DFT results

rev-vdW-DF2 predicts that the reaction CH2C(O)CHC(CH)O* + O* → CHC(O)CHC(CH)O* + OH* on Ir(100) has a carbon-hydrogen distance in the activated complex (bond being broken) of 1.52 angstrom, a H–O distance in the transition state, forming bond of 1.18 angstrom, a magnitude of the imaginary vibrational wavenumber at the saddle point, slab kept rigid of 1294 cm-1, a q_Bader(ads) at the TS of -1.61 e and a ZPE correction to E_a,fwd of -0.17 eV. rev-vdW-DF2 predicts that CH₃OH* → CH₂OH* + H* on Ru(0001) precovered with 11.8 F/nm² (A = 1.02 nm²) (remark: the barrier may be too high, as the path starts above the reactants' lowest state) has a carbon-hydrogen distance in the activated complex (bond being broken) of 1.73 angstrom, a magnitude of the imaginary vibrational wavenumber at the saddle point, slab kept rigid of 657 cm-1, a q_Bader(ads) at the TS of 0.19 e and a ZPE correction to E_a,fwd of -0.17 eV.